Computed values

At the r2SCAN+D4 level, the point defect S<sub>Br</sub> (site 2 of 2) in orthorhombic Fr<sub>5</sub>AuBr<sub>4</sub> in Fmmm, No. 69 (1 out of 12) (remark: doubtful: it includes the strain energy of another functional's geometry) shows a substitutional energy of 3.1 eV. At the hybrid DFT (HSE06) level, W substituting for Re in ReSTe in F-43m (1 in 16) (remark: doubtful: it includes the strain energy of another functional's geometry) shows a substitutional energy of -0.4 eV.